DFT results

Calculations on C26H28Cl2N4O2RuS2 [No. 5] with r2SCAN + spin-orbit coupling yield a spin-orbit-induced spin splitting in the valence band of 12 meV and a conduction-electron spin splitting of 0.00 meV. Calculations on BaCu2Sn intermetallic [No. 166] with r2SCAN yield a cell volume per atom of 24.9 Å^3/atom. Calculations on C10H2Ag4O8 [No. 14] with r2SCAN+rVV10 yield an energy above the convex hull of 231 meV atom⁻¹, a cohesion energy of 5.39 eV/atom and a ρ of 4.15 g/cc. With r2SCAN, we obtain for the lanthanum titanium palladium arsenide La2TiPd3As4 [No. 115] an electronic density of states at the Fermi level N(EF) of 0.43 per eV per atom.